Computed values

Calculations on GeSb3Se6 [R3] with rev-vdW-DF2 yield a net moment of 0.00 μB per atom.
With r2SCAN, we obtain for orthorhombic Fe11MoTb [No. 44] (remark: 4f moments left out) a net moment of 2.00 μB per atom.
Calculations on Bi12O20Zn sillenite with r2SCAN (remark: the magnetic order is undecided) yield a net moment of 0.05 μB per atom.
With HSE06, we obtain for rhombohedral PSc2Tl [No. 166] a net moment of 0.00 μB per atom.
With r2SCAN+rVV10, we obtain for orthorhombic BaCdGeTe4 [No. 40] a net moment of 0.00 μB per atom.
With r2SCAN, we obtain for monoclinic AlBBaO4 [No. 8] a net moment of 0.00 μB per atom.
With r2SCAN, we obtain for hexagonal NTiZr2 [No. 194] a net moment of 0.00 μB per atom.
Calculations on cubic GaNi6Si [No. 225] with r2SCAN yield a net moment of 0.16 μB per atom.
With r2SCAN, we obtain for Rh2Pd3 [R-3m] (remark: the magnetic order is undecided) a net moment of 0.13 μB per atom.
With r2SCAN, we obtain for tetragonal Fe4Pt5 [No. 139] (remark: the magnetic order is undecided) a net moment of 1.66 μB per atom.
Calculations on rhombohedral In3O6Si [No. 148] with r2SCAN yield a net moment of 0.00 μB per atom.
Calculations on YBiTe3 [R3m] with r2SCAN+rVV10 yield a net moment of 0.00 μB per atom.
Calculations on orthorhombic ordered ZrSn0.5Ge1.5 [No. 51] with r2SCAN yield a net moment of 0.00 μB per atom.
With r2SCAN, we obtain for dolomite-type B2MgO6Sn a net moment of 0.00 μB per atom.
Calculations on Sc4CP2 [R-3m] with r2SCAN yield a net moment of 0.00 μB per atom.
With r2SCAN, we obtain for orthorhombic Au2Ga3Pd [No. 26] a net moment of 0.00 μB per atom.
Calculations on tetragonal CIn2Te [No. 122] with r2SCAN yield a net moment of 0.00 μB per atom.
Calculations on triclinic LuMoO4 [No. 2] with r2SCAN+rVV10 yield a net moment of 0.00 μB per atom.
Calculations on Ga4AsP3 [P-43m] with r2SCAN yield a net moment of 0.00 μB per atom.
Calculations on orthorhombic Mg2Ni3O5 [No. 71] with r2SCAN+U yield a net moment of 0.00 μB per atom.
With r2SCAN+U, we obtain for rhombohedral FeMgMnO6Ta [No. 146] a net moment of 0.00 μB per atom.
With r2SCAN, we obtain for cubic O12Sr3Ta4 [No. 229] a net moment of 0.00 μB per atom.
Calculations on Y2O2(O2) [C2/m] with r2SCAN+rVV10 yield a net moment of 0.00 μB per atom.
Calculations on monoclinic Br6CdSr2 [No. 14] with r2SCAN+rVV10 yield a net moment of 0.00 μB per atom.
Calculations on Mg6Sn2Ge [P-3m1] with r2SCAN yield a net moment of 0.00 μB per atom.
Calculations on rhombohedral Ir2NiSc4 [No. 166] with r2SCAN yield a net moment of 0.00 μB per atom.
Calculations on Cu6Zn2Ge [P-1] with r2SCAN yield a net moment of 0.00 μB per atom.
With r2SCAN+rVV10, we obtain for Cs3Au3As2 [R-3m] a net moment of 0.00 μB per atom.
With r2SCAN, we obtain for Pt2ZrSn [Fm-3m] a net moment of 0.00 μB per atom.
With r2SCAN, we obtain for orthorhombic B2NiW2 [No. 71] a net moment of 0.00 μB per atom.
Calculations on tetragonal BeCdP4Sn2 [No. 82] with r2SCANh yield a net moment of 0.00 μB per atom.
With optB86b-vdW, we obtain for orthorhombic AgCa [No. 63] a net moment of 0.00 μB per atom.